{"compound": "CoSi₂TaZr", "space_group": "I4̄m2, No. 119", "system": "(100)-oriented surface, thickness t = 5.7 Å", "method": "HSE12s", "magnetic moment per atom [μB per atom]": 0.12}